Computed values

## ZnCdN12 (zinc cadmium nitride) (No. 1)
PET-OMAD-S (machine-learned potential) results
remark: doubtful: the cell and its end members may not have kept one structure
alloy formation enthalpy from the C2 parent compounds ZnN6 and CdN6: 0.434 meV atom⁻¹